## Ag$_{4}$AuZn$_{10}$ (C2/m, no. 12)
r2SCAN meta-GGA results
bandwidth of hyperbolic dispersion: 0.00 eV
average interband ε₂ between 800 and 2500 nm: 31

## Sc4NiPd2 (R-3m)
r2SCAN meta-GGA results
bandwidth of hyperbolic dispersion: 0.00 eV
average interband ε₂ between 800 and 2500 nm: 39

## ScMg$_{4}$Zr (Pmmm, no. 47)
r2SCAN meta-GGA results
bandwidth of hyperbolic dispersion: 0.00 eV
average interband ε₂ between 800 and 2500 nm: 41

## YNi$_{2}$Ir$_{3}$ (P6/mmm, no. 191)
r2SCAN meta-GGA results
bandwidth of hyperbolic dispersion: 0.00 eV
average interband ε₂ between 800 and 2500 nm: 58

## AgZn2Ga8 (C2/m)
r2SCAN meta-GGA results
bandwidth of hyperbolic dispersion: 0.00 eV
average interband ε₂ between 800 and 2500 nm: 77

## Sr$_{8}$Mg (I4/mmm, no. 139)
r2SCAN meta-GGA results
bandwidth of hyperbolic dispersion: 0.00 eV
average interband ε₂ between 800 and 2500 nm: 25

## SrRhAgGe (P4/nmm, no. 129)
r2SCAN meta-GGA results
bandwidth of hyperbolic dispersion: 0.00 eV
average interband ε₂ between 800 and 2500 nm: 20

## Sr$_{3}$Y$_{4}$S$_{8}$ (C2/m, no. 12)
r2SCAN+rVV10 results
bandwidth of hyperbolic dispersion: 0.18 eV
average interband ε₂ between 800 and 2500 nm: 0.85

## Ca$_{3}$Pd$_{4}$Ge$_{2}$ (C2/m, no. 12)
r2SCAN meta-GGA results
bandwidth of hyperbolic dispersion: 0.50 eV
average interband ε₂ between 800 and 2500 nm: 27

## Ca3Cu9Al2 (Immm)
r2SCAN meta-GGA results
bandwidth of hyperbolic dispersion: 0.00 eV
average interband ε₂ between 800 and 2500 nm: 36

## BaPdInSi$_{2}$ (I4mm, no. 107)
r2SCAN meta-GGA results
bandwidth of hyperbolic dispersion: 0.00 eV
average interband ε₂ between 800 and 2500 nm: 55

## YIr$_{4}$Ga$_{6}$ (P-6m2, no. 187)
r2SCAN meta-GGA results
bandwidth of hyperbolic dispersion: 0.00 eV
average interband ε₂ between 800 and 2500 nm: 46

## BaMg2PtGe (I4mm)
r2SCAN meta-GGA results
bandwidth of hyperbolic dispersion: 0.00 eV
average interband ε₂ between 800 and 2500 nm: 17

## La$_{2}$AgIn (Pmm2, no. 25)
r2SCAN meta-GGA results
bandwidth of hyperbolic dispersion: 0.00 eV
average interband ε₂ between 800 and 2500 nm: 40

## Y2Rh3Ga5 (Ibam)
r2SCAN meta-GGA results
bandwidth of hyperbolic dispersion: 0.00 eV
average interband ε₂ between 800 and 2500 nm: 33

## Ca$_{2}$Zn$_{7}$ (R-3m, no. 166)
r2SCAN meta-GGA results
bandwidth of hyperbolic dispersion: 0.00 eV
average interband ε₂ between 800 and 2500 nm: 46

## Au$_{2}$Al$_{2}$Sn (I4/mmm, no. 139)
r2SCAN meta-GGA results
bandwidth of hyperbolic dispersion: 0.00 eV
average interband ε₂ between 800 and 2500 nm: 30

## Nb$_{3}$VMo$_{8}$ (Immm, no. 71)
r2SCAN meta-GGA results
bandwidth of hyperbolic dispersion: 0.00 eV
average interband ε₂ between 800 and 2500 nm: 43

## ZnGa$_{8}$Al$_{2}$ (C2/m, no. 12)
r2SCAN meta-GGA results
bandwidth of hyperbolic dispersion: 0.00 eV
average interband ε₂ between 800 and 2500 nm: 118

## Mg$_{8}$PdZn$_{2}$ (C2/m, no. 12)
r2SCAN meta-GGA results
bandwidth of hyperbolic dispersion: 0.00 eV
average interband ε₂ between 800 and 2500 nm: 50

## Ba$_{2}$AgZn$_{3}$Al$_{4}$ (P-4m2, no. 115)
r2SCAN meta-GGA results
bandwidth of hyperbolic dispersion: 0.00 eV
average interband ε₂ between 800 and 2500 nm: 26

## BaSbP (P2$_{1}$/m, no. 11)
r2SCAN+rVV10 results
bandwidth of hyperbolic dispersion: 0.22 eV
average interband ε₂ between 800 and 2500 nm: 16

## CaNi$_{2}$Al$_{4}$ (Pnma, no. 62)
r2SCAN meta-GGA results
bandwidth of hyperbolic dispersion: 0.00 eV
average interband ε₂ between 800 and 2500 nm: 52

## Ru3Rh (Pmmn)
r2SCAN meta-GGA results
bandwidth of hyperbolic dispersion: 0.00 eV
average interband ε₂ between 800 and 2500 nm: 60